r2SCAN+rVV10 predicts that the CsEu2F7 (20-1) surface [C2/m] has an E_surf of 0.5 J/m2.
r2SCAN meta-GGA predicts that the (111) surface of RbF [Cmcm] (remark: perhaps lowered by a distortion) has an E_surf of 0.3 J/m2.
r2SCAN meta-GGA predicts that the (001) surface of Zn2SiO4 [Fddd] (remark: perhaps lowered by a distortion) has an E_surf of 0.7 J/m2.
r2SCAN meta-GGA gives the ZnV3O4 (100) surface [Pm-3m] an E_surf of 1.2 J/m2.
r2SCAN+rVV10 gives the Na3In3Sn5 (111) surface [P-43m] an E_surf of 0.6 J/m2.
r2SCAN meta-GGA predicts that the K5Ag4TbCu4F32 (111) surface [P4] has an E_surf of 0.3 J/m2.
r2SCAN meta-GGA predicts that the Sr2NiPd3 (10-11) surface [R-3m] (non-spin-polarized) has an E_surf of 1.0 J/m2.
r2SCAN meta-GGA gives the (110) surface of SnNbO3F [Pna21] an E_surf of 0.4 J/m2.
r2SCAN meta-GGA predicts that the Nb2V5MnSiB4 (114) surface [I4cm] (non-spin-polarized) has an E_surf of 3.4 J/m2.
r2SCAN+rVV10 gives the LiHg2InS4 (103) surface [I-4] an E_surf of 0.6 J/m2.
DFT (PBEsol) predicts that the ZrNb3Fe8 (0001) surface [P3m1] has an E_surf of 3.0 J/m2.
r2SCAN meta-GGA gives the VO (201) surface [R-3m] an E_surf of 1.6 J/m2.